DFT (PBE) gives HfSiO₄ (C2, no. 5) a mean distance from the Hf site to its 4 nearest neighbours of 1.952 Å.
DFT (PBEsol) predicts that HfSiC₂ (Cm, no. 8) has a mean distance from the Hf site to its 4 nearest neighbours of 2.130 Å.
DFT-LDA predicts that HfSiN₂O (Cc, no. 9) has a mean distance from the Hf site to its 4 nearest neighbours of 2.036 Å.
DFT (PBE) gives In2GeHfO7 (Cm) a mean distance from the Hf site to its 4 nearest neighbours of 1.982 Å.